Au3Ni2Zn4 (C2/m) | r2SCAN meta-GGA | real part of the relative permittivity at 633 nm -8.1 | imaginary part of the dielectric function at 633 nm 16
CsCl-type FeRh | r²SCAN with spin–orbit coupling | orbital moment of Fe for a-axis magnetisation 0.059 μ_B | orbital moment of Rh for a-axis magnetisation 0.055 μ_B
B4ScW (Immm) | r2SCAN meta-GGA | Vzz at the B nucleus -0.53 ×10²¹ V/m² | B-site field-gradient asymmetry parameter 0.92 | magnitude of CQ(B) 0.520 MHz | highest B NQR frequency 0.295 MHz
Ho2CdS4 (Fd-3m) | r²SCAN+rVV10 shifted to the HSE06 gap (remark: 4f levels left out) | long-wavelength limit of the optical refractive index n∞ 2.35 | electronic contribution to the dielectric constant 5.52 | refractive index n (λ = 589 nm) 2.52 | E_onset (direct absorption, α = 1/μm) 3.19 eV | theoretical absorption onset relative to the band gap 1.13 eV | E_onset (direct absorption, α = 10/μm) 3.83 eV
Cu2Ga2Ni3 (C2/m) | r2SCAN meta-GGA | nearest-neighbour bond length d(Ni–Ga) 2.41 angstrom | smallest nickel–nickel separation d_min 2.48 angstrom | smallest copper–copper separation d_min 2.52 angstrom
Ga3Pt12Si (P4/mmm) | r2SCAN meta-GGA | reflectivity for light of wavelength 450 nm 66 % | reflectivity for light of wavelength 550 nm 63 % | reflectivity for light of wavelength 633 nm 62 % | reflectivity for light of wavelength 650 nm 61 %
Br2Cs2I2Mg (I4/mmm) | r²SCAN shifted to the HSE06 gap with spin–orbit coupling | long-wavelength limit of the optical refractive index n∞ 1.79 | electronic contribution to the dielectric constant 3.19 | refractive index n (λ = 589 nm) 1.83 | Δn(λ → ∞) 0.020 | Δn at 589 nm 0.027 | constringence 26
Cl4IrK (C2/c) | r²SCAN with spin–orbit coupling | energy separation of the spin-split valence bands 0.00 meV | coefficient α of the SOC-induced valence-band spin splitting 0.00 eV Å | conduction-band spin splitting Δc 0.00 meV | CB spin-splitting coefficient α 0.00 eV Å
Cu2S3Se (Pm) | r2SCAN meta-GGA | plasma energy ħω_p 4.76 eV | Fermi velocity vF (rms) 5.88 ×10⁵ m/s | λ × ρ0 13.1 ×10⁻¹⁶ Ω m² | lowest plasma frequency ωp 4.14 eV | max. plasma freq. 5.33 eV | resistivity scaling figure of merit ρλ for the best axis 10.7 ×10⁻¹⁶ Ω m²
CaGaIn (P-6m2) | r2SCAN meta-GGA | nearest-neighbour bond length d(In–Ga) 2.80 angstrom | nearest-neighbour bond length d(Ca–Ga) 3.06 angstrom | nearest-neighbour bond length d(Ca–In) 3.15 angstrom
Ge5SbTe4 (I4/mmm) | r²SCAN+rVV10 | L* value 92 | CIE 1976 a* coordinate 1 | CIELAB b* -1 | metric chroma C*ab 2
Rb3CoO3 (P63/m) | r²SCAN+U | TC 6.4 K | T_ord (mean field) 9.6 K | paramagnetic Curie–Weiss temperature 9.6 K | energy width of the spin-wave spectrum 2.9 meV | stiffness constant D in the magnon dispersion E = Dq² 4.6 meV Å² | exchange constant A 0.05 pJ/m
Cd2F9MnTl3 (P-3m1) | r²SCAN+U | cell volume per atom 16 A^3/atom
Hf4NbGa3 (I4/mcm) | r2SCAN meta-GGA | plasma energy ħω_p 2.54 eV | Fermi velocity vF (rms) 2.53 ×10⁵ m/s | λ × ρ0 22.1 ×10⁻¹⁶ Ω m² | lowest plasma frequency ωp 2.22 eV | max. plasma freq. 3.08 eV | resistivity scaling figure of merit ρλ for the best axis 16.8 ×10⁻¹⁶ Ω m²
CeCrGe3 (P6_3/mmc) | r2SCAN meta-GGA | real part of the relative permittivity at 633 nm 8.1 | imaginary part of the dielectric function at 633 nm 27
Na2Mg5(PO4)4 (P-1) | r2SCAN meta-GGA | second-order elastic constant C24 2.4 GPa | second-order elastic constant C25 2.1 GPa | second-order elastic constant C26 1.6 GPa | second-order elastic constant C34 19.2 GPa | second-order elastic constant C35 -13.1 GPa | second-order elastic constant C36 7.6 GPa